| Crystal | Method | Remark | ε(1−/0) − Ev [eV] | Ec − ε(1−/0) [eV] | CTL (0/-1) w.r.t. vacuum [eV] |
|---|---|---|---|---|---|
| C_S point defect in suspended monolayer 2H-WS₂ | r2SCAN+rVV10 with spin–orbit coupling | such values missed their lab check | 1.02 | 0.70 | -4.71 |